DFT results

We ran optB88-vdW//r2SCAN+rVV10 on the reaction [CH3O3S]* + MoO2Cl2 → Cl* + [CH3O3S]MoO2Cl* at a full inhibitor layer of methanesulfonic acid (bound by MeSO3H → CH3SO3* + ½ H2; 5.9 per nm²) on bare Mo(110) (1.54 nm² cell) (remark: not checked against measurements; a product has no bond to the surface, and might desorb) and found that its reaction energy (from the separated reactants to the adsorbed products) is -0.43 eV. We ran ωB97M(2)//PBE0-D3(BJ) on the gas-phase reaction Nb(tBu)Cl4 → NbCl4 + tBu (remark: not checked against measurements) and found that its bond dissociation enthalpy at 298 K is 131.1 kJ/mol. We ran r2SCAN+rVV10 on the etch step (*Si)(*SiH)2SiF + H2O(g) → (*Si)(*SiH)SiF(OH) + *SiH2 (H2O breaking the Si-Si chain bond) on (110)-oriented silicon in which every top surface atom carries one H atom (1.25 nm² cell) and found that its Si-O distance at the transition state (a bond that the reaction forms) is 1.78 Å, its Si-H distance at the transition state (a bond that the reaction forms) is 1.77 Å, its O-H distance at the transition state (a bond that the reaction breaks) is 1.19 Å, its Si-Si distance at the transition state (a bond that the reaction breaks) is 2.99 Å and its lower bound on the transition state's imaginary frequency is 1001 cm-1. When Er on Hf's site in HfZrO4 (space group Cmmm) is calculated with DD-RSH-CAM (remark: a lower state may be missing; this method missed its lab check on levels), the zero phonon line (electron capture at charge 0) is 5.12 eV, the relaxation energy (electron capture at charge 0) is 1.57 eV, the mean phonon energy (electron capture at charge 0) is 48 meV, the lower bound on the Huang Rhys factor (electron capture at charge 0) is 33.0, the classical barrier to nonradiative capture (electron capture at charge 0) is 2.00 eV and the emission peak if radiative (electron capture at charge 0) is 3.55 eV. When a P-on-O substitution (PO) in monoclinic Ga1 In1 O4 Zn1 (space group P2/m, no. 10) (Ga and Zn ordered in rows, charge 0, spin 1/2, on the O site with 2 Ga and 2 Zn at a mean 2.03 Å, about Cs symmetry, nucleus: Ga with 3 O at 1.84 to 1.90 Å and 1 P at 2.21 Å, 2.21 Å from the atom with the most spin, mean of 2 alike) is calculated with HSE06 (remark: this charge is never the stable one; the isotropic part lacks core polarization), the isotropic ⁶⁹Ga hyperfine coupling a is -70.3 MHz and the axial ⁶⁹Ga hyperfine coupling b (A∥ = a + 2b) is -1.86 MHz. We ran r2SCAN+rVV10 on the etch step *Al + *NH2 + HI(g) → *Al-I + NH3(g) (HI turning NH2 into NH3) on AlN(0001) with 3 NH$_{2}$ + 1 NH$_{3}$ per four top-layer Al atoms, one on each (1.00 nm² cell) (remark: the polar slab has an unscreened field; the saddle covers only a later part of the step; the saddle may be that of another motion) and found that its zero-point correction to the activation barrier (from the start of the path) is -0.05 eV and its zero-point correction to the transition-state energy (relative to the separated reactants) is 0.19 eV. We ran PBE0-D3(BJ) on a saddle from the learned potential OrbMol-v2 on the gas-phase formation of SiCl(CH$_{2}$CH$_{3}$)(CH$_{3}$)$_{2}$ and Zn(C$_{2}$H$_{5}$)(CH$_{3}$) from SiCl(CH$_{3}$)$_{3}$ and Zn(C$_{2}$H$_{5}$)$_{2}$ via ligand exchange (remark: not checked against measurements; DFT didn't confirm this saddle) and found that its transition-state electronic energy relative to the separated reactants (singlet path) is 156.9 kJ/mol. When a C atom (in CH4AlO; bonded to 3 H and Al) of the adsorbed product of the step O-AlMe2* + H2O → O-AlMe(OH)* + CH4 (earlier: AlMe3 monomer binds at O-H and loses Me as CH4) on (101)-oriented α-cristobalite SiO$_{2}$ with a single-silanol surface concentration of 4.9 × 10¹⁴ cm⁻² (coverage 0.61 per nm²) is calculated with r2SCAN+rVV10 (remark: the product may have lower forms), the bond length C-H is 1.09 Å, the bond length C-Al is 1.94 Å and the height above the adsorbate-free surface's top heavy atom is 2.3 Å. We ran r2SCAN+rVV10//rev-vdW-DF2 on *W(OH) → *WO + *H over W(110) (remark: the same calculation in rev-vdW-DF2 missed its lab check) and found that its activation barrier from the adsorbed reactant is 1.05 eV. We ran CCSD(T)//ωB97X-D3(BJ) on gaseous CH2FCl (name: chlorofluoromethane) and found that its vertical ionization energy is 11.84 eV and its adiabatic ionization energy is 11.64 eV. When the reaction Hf(C2H5)2* + Cl* + C2H6(g) → Hf(C2H5)3* + HCl(g) at a top Hf atom (originally bonded to 4 O and 3 Cl) on Cl-terminated ($\bar{1}$11) surface of monoclinic HfO$_{2}$ with 9.2 Cl atoms per nm² (1.31 nm² cell) is calculated with ωB97M-V//r2SCAN+rVV10 (remark: not checked against measurements; includes the strain of a crowded layer; may include a rearrangement of the surface), the reaction energy of the ligand's uptake is 2.57 eV. When Ru on Al's site in zinc-blende AlAs (space group F-43m) is calculated with r2SCAN (remark: the spin is unsure), the unpaired electrons (charge +1) is 0.0, the unpaired electrons (charge 0) is 1 and the local moment on the Ru atom (charge 0, in its PAW sphere) is 0.62 μB. We ran HSE06 on r2SCAN geometries on an Mo atom inserted into amorphous Ta$_{2}$O$_{5}$ (mean over cells' lowest sites) (remark: not checked against measurements; a learned potential made the glass) and found that its transition level above valence band (+6/+5) is 2.14 eV, its transition level above valence band (+5/+4) is 2.73 eV, its transition level above valence band (+4/+3) is 3.32 eV, its transition level above valence band (+3/+2) is 3.52 eV, its transition level above valence band (+2/+1) is 3.90 eV and its transition level above valence band (+1/0) is 4.26 eV. When interstitial C in zinc-blende GaAs (space group F-43m) (charge +1, spin 1/2, about C2v symmetry) is calculated with PBEsol on HSE06 geometries, the net spin on all the As atoms is 0.23 electrons, the net spin on all the C atoms is 0.57 electrons and the net spin on all the Ga atoms is 0.20 electrons. When bond cleavage in CH$_{3}$CH$_{2}$CH$_{2}$* yielding CH$_{3}$CH$_{2}$CH* and H* on the Mo/N-terminated (001) facet of β-phase Mo$_{2}$N is calculated with rev-vdW-DF2 (remark: this method missed its lab check), the activation barrier from the adsorbed reactant is 0.55 eV. When arsenic-doped silicon (Fd-3m) with a substitutional dopant concentration of 7.7×10²⁰ cm⁻³ (1.56 at.%) (periodic array of neutral dopants, at the undoped r2SCAN lattice, no spin-orbit coupling) is calculated with HSE06 on r2SCAN geometries (remark: this method missed its lab check), the optical effective mass (undoped host with as many electrons in rigid bands) is 0.353 m_e and the unscreened plasma energy (undoped host with as many electrons in rigid bands) is 1.74 eV. When gaseous OsI4 (name: osmium tetraiodide) is calculated with ωB97M-V//ωB97X-D3(BJ) (remark: not checked against measurements; the ion may have a lower form), the adiabatic ionization energy is 8.30 eV. When trifluoroacetylacetone (enol) adsorbed on β-Si3N4(0001) with 6.0 NH2 and 6.0 NH per nm² (coverage 0.67 per nm², intact) is calculated with r2SCAN+rVV10 (remark: at best metastable, as a reacted form is lower in r2SCAN+rVV10), the deformation energy of the surface is 0.02 eV, the deformation energy of the adsorbate is 0.01 eV, the interaction energy of the deformed adsorbate and surface is -0.60 eV and the nonlocal dispersion term of the adsorption energy is -0.33 eV. We ran scalar-relativistic r2SCAN on the isolated neutral N–Ta diatomic system (lowest electronic state found, spin-unrestricted) and found that its net number of unpaired spins (0.5 Å apart) is 2, its net number of unpaired spins (0.6 Å apart) is 2, its net number of unpaired spins (0.8 Å apart) is 4, its net number of unpaired spins (1 Å apart) is 2, its net number of unpaired spins (1.1 Å apart) is 2 and its net number of unpaired spins (1.2 Å apart) is 2. When gaseous CH3I (name: iodomethane) is calculated with ωB97M-V//ωB97X-D3(BJ), the vertical ionization energy is 9.38 eV and the adiabatic ionization energy is 9.31 eV. We ran HSE06 on r2SCAN geometries on a Zn atom (bonded to 5 O; 3.56 Å from the defect) at an O vacancy holding one H (charge +1; as H on metal; the missing O was bonded to 3 In; nearest metals In at 2.0 Å, In at 2.0 Å, In at 2.2 Å, Ga at 3.5 Å and Zn at 3.7 Å) in amorphous In-Ga-Zn oxide (In:Ga:Zn = 3:1:2) (remark: such values missed their lab check; a learned potential made the glass) and found that its quadrupole coupling C_Q of ⁶⁷Zn is 13.9 MHz. When the reaction Hf-O + NH3 → Hf-NH2 + H-O of one molecule with one Hf-O bond in amorphous HfSiO4 (at the bond with the lowest transition state found) is calculated with r2SCAN on r2SCAN+rVV10 geometries (remark: barely checked against measurements; a learned potential made the glass; probably about 0.2 eV too low, to judge by coupled cluster on molecules; the search is unsure in glasses with a metal; the attacked bond doesn't fully break; includes the molecule's move from another atom, where it may react more easily), the activation barrier (from the molecule's lowest state beside the bond) is 0.43 eV. We ran optB88-vdW on rev-vdW-DF2 geometries on an ordered monolayer of the thiol C10H5F17S (R-SH → RS* + ½ H2, R = 1H,1H,2H,2H-perfluorodecyl) on bare Ru(0001) (2.65 molecules per nm², 1 per cell) (remark: not checked against measurements; noisy by about 0.05 eV) and found that its work function of the uncoated surface is 5.33 eV. We ran r2SCAN on a Co-on-Mo substitution (CoMo) in alpha-MoSi$_{2}$ (remark: not checked against measurements) and found that its relaxation volume is -3.0 Å³, its local moment on the solute is 1.4 μB, its change in the total moment from the defect is 1.9 μB, its slope of the formation energy with tensile biaxial strain in the (001) plane is 32 meV/% and its slope of the formation energy with tensile strain under uniaxial stress along [100] is 12 meV/%.